Calculated properties

Crystal  Symmetry  Case  Method  Remark  ΔE_sub [eV]
Cd₈Se₅Te₃  #6  phosphorus replacing selenium (PSe) (site 1 of 5), 1 out of 10  DFT (r2SCAN)  -  2.1
A15 Cr  -  substitutional scandium impurity (ScCr) (12-fold site), 1 out of 32  DFT-PBEsol  -  2.3
Ga4Al3P2As5  R3m  In substituting for Ga (site 3 of 4), 1 in 12  SevenNet-0 (machine-learned potential)  -  0.4
CsCOF₃  #14  nitrogen replacing oxygen (NO), 1 out of 4  DFT (r2SCAN)  -  5.2
orthorhombic SiS₂  -  magnesium replacing silicon (MgSi), 1 out of 12  HSE06+D3(BJ)  doubtful: it includes the strain energy of another functional's geometry  2.6
chalcopyrite AgInTe₂  -  bismuth replacing indium (BiIn), 1 out of 10  mBEEF  doubtful: it includes the strain energy of another functional's geometry  1.2
Pt₂Al₃  #164  tantalum replacing aluminum (TaAl) (6-fold site), 1 out of 18  r2SCAN+D3(BJ)  -  2.4
Nb3Au2  I4/mmm  Mo substituting for Nb (next to 2 Au and 12 Nb), 1 in 15  rev-vdW-DF2  doubtful: it includes the strain energy of another functional's geometry  0.1